Calculated properties

r²SCAN run on copper germanide (Cu7Ge) (Fm-3m, #225) finished: elastic shear modulus = 47.8 GPa, Young's modulus = 130 GPa, Poisson's coefficient ν = 0.36, ρ_calc = 9.05 g cm⁻³, B = 154 GPa, universal anisotropy factor AU = 2.4
r²SCAN run on Mg-Rh-Pd-Cu compound MgRhPdCu (F-43m, #216) finished: elastic shear modulus = 47.6 GPa, Young's modulus = 129 GPa, Poisson's coefficient ν = 0.36, ρ_calc = 8.86 g cm⁻³, B = 150 GPa, universal anisotropy factor AU = 4.3
r²SCAN run on strontium palladium phosphide (SrPd4P2) (P42/mnm, #136) finished: elastic shear modulus = 42.7 GPa, Young's modulus = 115 GPa, Poisson's coefficient ν = 0.34, ρ_calc = 8.14 g cm⁻³, B = 122 GPa, universal anisotropy factor AU = 0.67
r2SCAN+U run on Ag7NiF12 (R-3) finished: elastic shear modulus = 7.8 GPa, Young's modulus = 21.0 GPa, Poisson's coefficient ν = 0.34, ρ_calc = 4.25 g cm⁻³, B = 22.5 GPa, universal anisotropy factor AU = 0.70
r²SCAN run on Hf-Rh-Au compound Hf4RhAu (P4/mmm, #123) finished: elastic shear modulus = 63.5 GPa, Young's modulus = 167 GPa, Poisson's coefficient ν = 0.31, ρ_calc = 14.4 g cm⁻³, B = 149 GPa, universal anisotropy factor AU = 0.31
r2SCAN+rVV10 run on strontium calcium antimonide (SrCa5Sb4) (C2/m, #12) finished: elastic shear modulus = 15.2 GPa, Young's modulus = 39.2 GPa, Poisson's coefficient ν = 0.29, ρ_calc = 3.74 g cm⁻³, B = 26.0 GPa, universal anisotropy factor AU = 4.1
r²SCAN run on La-Ga-Al compound LaGa2Al2 (I4/mmm, #139) finished: elastic shear modulus = 36.9 GPa, Young's modulus = 95.6 GPa, Poisson's coefficient ν = 0.30, ρ_calc = 5.44 g cm⁻³, B = 78.0 GPa, universal anisotropy factor AU = 0.27
r2SCAN+U run on Na5Cr3F14 (P21/c) finished: elastic shear modulus = 28.5 GPa, Young's modulus = 71.3 GPa, Poisson's coefficient ν = 0.25, ρ_calc = 3.30 g cm⁻³, B = 47.3 GPa, universal anisotropy factor AU = 0.38
r²SCAN run on SbP2O7 (P21/c, #14) finished: elastic shear modulus = 35.8 GPa, Young's modulus = 86.3 GPa, Poisson's coefficient ν = 0.20, ρ_calc = 3.69 g cm⁻³, B = 47.6 GPa, universal anisotropy factor AU = 0.59
r²SCAN run on Sr-Ag-Au-Ga compound SrAgAu2Ga2 (P-3m1, #164) finished: elastic shear modulus = 29.7 GPa, Young's modulus = 78.5 GPa, Poisson's coefficient ν = 0.32, ρ_calc = 9.54 g cm⁻³, B = 69.3 GPa, universal anisotropy factor AU = 0.59
r²SCAN run on Ti-Rh-Pd compound Ti2RhPd (P4/mmm, #123) finished: elastic shear modulus = 64.1 GPa, Young's modulus = 172 GPa, Poisson's coefficient ν = 0.34, ρ_calc = 8.38 g cm⁻³, B = 181 GPa, universal anisotropy factor AU = 0.59
r²SCAN run on YSc2GaO (P4/mmm) finished: elastic shear modulus = 59.7 GPa, Young's modulus = 150 GPa, Poisson's coefficient ν = 0.26, ρ_calc = 4.93 g cm⁻³, B = 103 GPa, universal anisotropy factor AU = 0.21
r²SCAN run on V-W-Mo compound V2W4Mo3 (P-3m1, #164) finished: elastic shear modulus = 124 GPa, Young's modulus = 324 GPa, Poisson's coefficient ν = 0.31, ρ_calc = 13.7 g cm⁻³, B = 279 GPa, universal anisotropy factor AU = 0.19
r²SCAN run on barium gold germanide (Ba2AuGe) (Cmcm, #63) finished: elastic shear modulus = 13.4 GPa, Young's modulus = 34.5 GPa, Poisson's coefficient ν = 0.28, ρ_calc = 6.33 g cm⁻³, B = 24.5 GPa, universal anisotropy factor AU = 1.7
r2SCAN+rVV10 run on copper monotelluride (CuTe) (P-3m1, #164) finished: elastic shear modulus = 12.3 GPa, Young's modulus = 32.8 GPa, Poisson's coefficient ν = 0.34, ρ_calc = 6.76 g cm⁻³, B = 31.0 GPa, universal anisotropy factor AU = 0.44 [lab value: CuTe (orthorhombic, Pmmn): density 7.09 g/cm³ (298 K)]
r²SCAN run on Zr2W4Al3C3 (C2/c) finished: elastic shear modulus = 123 GPa, Young's modulus = 308 GPa, Poisson's coefficient ν = 0.25, ρ_calc = 10.1 g cm⁻³, B = 203 GPa, universal anisotropy factor AU = 0.07